First-principles data

formula, symmetry, functional, remark, alloy formation enthalpy from the Pmm2 parent compounds TiTaNi2Al4 and TiTaNi2Si4 [meV per atom]
orthorhombic TiTaNi2AlSi3, Pmm2, DFT (r2SCAN), doubtful: the cell and its end members may not have kept one structure, -5.404